1. θ-Al₂O₃, aluminum vacancy, charge +2, spin 3/2, on the Al site with 4 O at a mean 1.77 Å, about C1 symmetry, nucleus: Al with 6 O at 1.78 to 2.10 Å, part of the defect, 3.49 Å from the atom with the most spin: DD-PBE0 on HSE06 geometries (remark: a lower, rearranged state exists; the state is in doubt; the ground state is unsure) quadrupole coupling eQVzz/h of ²⁷Al -10.4 MHz, net spin on the atom (in its Voronoi cell) -0.013 electrons
2. wurtzite AlN, substitutional carbon on the aluminum site, charge 0, spin 1/2, about Cs symmetry, nucleus: Al with 4 N at 1.87 to 2.00 Å, 3.08 Å from the atom with the most spin, mean of 2 alike: DD-PBE0 on HSE06 geometries (remark: the sign means little, as η is near 1) quadrupole coupling eQVzz/h of ²⁷Al 5.35 MHz